| Crystal | Symmetry | Case | Functional | Remark | Ionization potential (semilocal DFT) [eV] | Electron affinity (semilocal DFT) [eV] |
|---|---|---|---|---|---|---|
| TlV3O8 (100) | #11 | - | r2SCAN+rVV10 | - | 6.62 | 4.85 |
| Cs2MgGeSe4 (110) | #121 | - | r2SCAN+rVV10 | - | 3.30 | 0.90 |
| GaOF (001) | #59 | - | r2SCAN+rVV10 | - | 8.48 | 4.65 |
| Sm3AlO6 (110) | #36 | - | r2SCAN+rVV10 | 4f levels left out | 5.27 | 0.45 |
| AuGaS2 (010) | #72 | - | r2SCAN+rVV10 | - | 4.98 | 4.22 |
| PbThO4 (010) | #29 | - | r2SCAN+rVV10 | from the mean of two faces 2.5 eV apart; a learned potential puts a cut that couldn't be used 0.11 J/m² lower | 6.38 | 4.99 |
| KAlTe2 (001) | #15 | against: water | r2SCAN+rVV10 | - | 4.99 | 2.50 |
| Hg(UO2)2(SeO4)3 (001) | #2 | - | r2SCAN+rVV10 | from the mean of two faces 0.6 eV apart | 8.07 | 5.90 |
| Al2Te2Se (10-1) | #9 | against: water | r2SCAN+rVV10 | - | 6.08 | 3.63 |
| ZnAl2O4 spinel | Fd-3m | (100) surface | r2SCAN+rVV10 | - | 6.56 | 1.79 |
| Sr3WO6 | R-3 | (11-20) surface | r²SCAN | from the mean of two faces 0.7 eV apart; about 0.3 eV less on a face of like energy | 4.77 | 1.08 |
| ordered RbAgTe0.5S0.5 (001) | #51 | - | r2SCAN+rVV10 | - | 1.98 | 0.81 |
| Fr2O (0001) | #164 | - | r2SCAN+rVV10 | - | 2.11 | 1.11 |
| LiBiIn4Al4F30 (11-1) | #2 | - | r2SCAN+rVV10 | about 0.4 eV more on a face of like energy | 10.13 | 7.57 |
| ordered ScGa0.5Al0.5O3 (11-2) | #14 | against: SiC | r²SCAN | - | 7.66 | 2.38 |
| Na2Ba4O5 (0001) | #166 | - | r2SCAN+rVV10 | - | 2.67 | -0.54 |
| PbCr2Sn3O8(PO4)4 (112) | #1 | - | r2SCAN+rVV10 | - | 8.45 | 6.02 |
| Mg2V2O7 (0001) | #147 | - | r2SCAN+rVV10 | a learned potential puts a cut that couldn't be used 0.22 J/m² lower | 9.62 | 7.28 |
| RbW2O4F5 | C2/m | (100) surface, atoms: as cut | r2SCAN+rVV10 | - | 9.33 | 6.03 |
| HgCdGeS4 (101) | #82 | - | r2SCAN+rVV10 | - | 6.68 | 4.65 |
| K2Na4Ba3O6 (0001) | #164 | - | r2SCAN+rVV10 | - | 1.34 | -1.55 |
| CuF2 (010) | #36 | - | r2SCAN+rVV10 | - | 8.34 | 6.69 |
| Cd2OF2 (0001) | #164 | - | r2SCAN+rVV10 | - | 7.64 | 6.24 |
| KNaBaBi3ReO13 (0001) | #147 | - | r2SCAN+rVV10 | - | 8.60 | 6.82 |
| CuInF6 (01-12) | #148 | - | r2SCAN+rVV10 | - | 10.56 | 8.44 |